Simulation summary

BEEF-vdW on rescaled rev-vdW-DF2 geometries predicts that subsurface interstitial Cl under the Ti(0001) surface (1.9 Cl atoms/nm², most stable site 2.15 to 4.3 Å deep) (remark: the same calculation in rev-vdW-DF2 missed its lab check on pure metals; magnetic, but relaxed without spin) has an absorption energy of chlorine with respect to gaseous HCl minus half a molecule of H$_2$ (negative values are exothermic) of 0.29 eV and an energy with respect to surface-adsorbed Cl of 3.01 eV. rev-vdW-DF2 predicts that Si-terminated Mo$_3$Si(110) with subsurface interstitial Cl (Cl coverage of 1.5 atoms/nm², most favorable site 2.15 to 4.3 Å beneath the surface) (remark: this method missed its lab check on pure metals) has an absorption energy of chlorine with respect to gaseous HCl minus half a molecule of H$_2$ (negative values are exothermic) of 7.13 eV and an energy with respect to surface-adsorbed Cl of 8.17 eV. RPBE on rescaled rev-vdW-DF2 geometries gives Al-terminated Al$_3$Ti(110) with subsurface interstitial H (H coverage of 1.4 atoms/nm², most favorable site 2.15 to 5 Å beneath the surface) (remark: the same calculation in rev-vdW-DF2 missed its lab check on pure metals) a dissolution energy of hydrogen (reference: 0.5 H$_2$ gas, negative means exothermic) of 0.25 eV and an energy with respect to surface-adsorbed H of 0.25 eV. BEEF-vdW on rescaled rev-vdW-DF2 geometries gives subsurface interstitial P under the Si-terminated ZrSi2(021) surface (axes c < a < b, 1.6 P atoms/nm², most stable site up to 2.58 Å deep) (remark: the same calculation in rev-vdW-DF2 missed its lab check on pure metals; a whole plane shifted sideways, so it may depend on the slab's size; metastable, as a structure with a displaced host atom lies over 1 eV lower) a formation energy of absorbed P from gas-phase PH$_3$ with 3/2 H$_2$(g) as by-product (negative means exothermic) of 2.28 eV and an energy with respect to surface-adsorbed P of 3.68 eV. BEEF-vdW on rescaled rev-vdW-DF2 geometries gives subsurface interstitial Cl under the Ta(110) surface (1.6 Cl atoms/nm², most stable site 2.15 to 4.3 Å deep) (remark: the same calculation in rev-vdW-DF2 missed its lab check on pure metals) an absorption energy of chlorine with respect to gaseous HCl minus half a molecule of H$_2$ (negative values are exothermic) of 3.06 eV and an energy with respect to surface-adsorbed Cl of 5.40 eV. BEEF-vdW on rescaled rev-vdW-DF2 geometries gives subsurface interstitial O under the stepped Ir(211) surface (1.4 O atoms/nm², most stable site up to 2.15 Å deep) (remark: the same calculation in rev-vdW-DF2 missed its lab check on pure metals) a ΔE$_{abs}$ of O vs. gas-phase H$_2$O − H$_2$ (negative = exothermic) of 3.82 eV and an energy with respect to surface-adsorbed O of 3.91 eV. r²SCAN+rVV10 on rescaled rev-vdW-DF2 geometries predicts that F at a subsurface interstitial site of the Ni/Si-terminated NiSi(010) surface (b < a < c setting, F coverage 1.7 nm⁻², lowest-energy site ≤ 2.15 Å deep) (remark: the same calculation in rev-vdW-DF2 missed its lab check on pure metals; metastable, as a structure with a displaced host atom lies lower) has an absorption energy of fluorine with respect to gaseous HF minus half a molecule of H$_2$ (negative values are exothermic) of 2.34 eV and an energy with respect to surface-adsorbed F of 4.08 eV. BEEF-vdW on rescaled rev-vdW-DF2 geometries predicts that subsurface interstitial F under the N-terminated ε-TaN(10-11) surface (F in its lowest-energy position at depths up to 2.15 Å, 1.2 atoms nm⁻²) (remark: the same calculation in rev-vdW-DF2 missed its lab check on pure metals; metastable, as a structure with a displaced host atom lies lower) has an absorption energy of fluorine with respect to gaseous HF minus half a molecule of H$_2$ (negative values are exothermic) of 1.87 eV and an energy with respect to surface-adsorbed F of 4.32 eV.